Simulation summary

We ran HSE06@PBE on Ba3GaO7P [P63mc] and found that its computed Eg is 4.9 eV.
We ran optB88-vdW on Al3N8P3 [R-3m] and found that its computed Eg is 0.6 eV.
We ran HSEsol on AsCuIP [Pmm2] and found that its computed Eg is 0.0 eV.
We ran DFT (PBEsol) on ordered W0.5Mo0.5N [Imm2] (-1% uniaxial strain along [100]) and found that its computed Eg is 0.0 eV.
When 1T-S2Sn is calculated with DFT-LDA, the computed Eg is 1.0 eV. Measurements on it find a band gap of 2.3 eV (hexagonal).
When a 2D sheet of ordered MoS0.5Se1.5 is calculated with DFT-LDA, the computed Eg is 1.6 eV.
We ran HSE06@PBE on AgNaHI [P4mm] (on the lattice of KNaHI) and found that its computed Eg is 1.7 eV.
We ran DFT (PBE) on GeN8Si3Sn2 [C2] (-1.6% biaxial strain in the (001) plane) and found that its computed Eg is 1.8 eV.